Calculated properties

Formula  Space group  Case  Method  Remark  Result
tetragonal La2NbAsO8  #119  (100)-plane biaxial strain: +2%  AM05  -  computed band gap 4.2 eV
cubic AuSnSb  #216  -  OFR2  -  atomic volume 26 Å^3/atom
tetragonal AgNi2AlO4  #121  (110)-plane biaxial strain: +2.4%  BEEF-vdW  -  magnetic moment per atom 0.5 μB/atom
orthorhombic RbCa2Cl5  #71  under an applied pressure of 6 GPa  DFT-HSE06  -  computed band gap 5.9 eV
ZnTiO3  Cmc21  +3% uniaxial strain along [010]  DFT-PBEsol  -  atomic volume 11 Å^3/atom
tetragonal NbZn2Ga  #123  -2.25% axial strain along [100] at fixed cross-section  DFT-HSE06  -  lowest optical-branch frequency at the BZ center (negative for an imaginary mode) 156.8 cm^-1
hexagonal Mn3Ge  -  (0001)-plane biaxial strain: +1.6%  PET-OMat-S (machine-learned potential)  -  total energy per atom referenced to zero strain 1.884 meV atom⁻¹; average of the two in-plane principal stresses (tension taken as positive) 2.322 GPa
tetragonal Y3Ru2Ga  #123  -  DFT-PBEsol  -  formation energy per atom -0.4 eV/atom
rhombohedral ZnIn2HfO6  #146  -  DFT-PBEsol  -  atomic volume 12 Å^3/atom
orthorhombic SrYAuSTe2  #63  -  BLYP  -  computed direct band gap 0.776 eV
tetragonal TaRu5Si4  #123  under an applied pressure of 2 GPa  DFT-HSE06  -  lowest optical-branch frequency at the BZ center (negative for an imaginary mode) -44.57 cm^-1
monoclinic CaClI  #12  ε_[001] = -3%, uniaxial  rVV10  -  computed direct band gap 3.913 eV
Si3GeS4  Cm  -  HSE06+D3(BJ)  -  formation energy per atom -0.5 eV/atom
cubic LiScNiSi  #216  -  WC  doubtful  me* 0.92 mₑ
tetragonal Al2Sc2Zr  #139  -  TM  -  formation energy per atom -0.2 eV/atom
cubic ZrRuCoAl  #216  -  PET-OMat-S (machine-learned potential)  -  atomic volume 15 Å^3/atom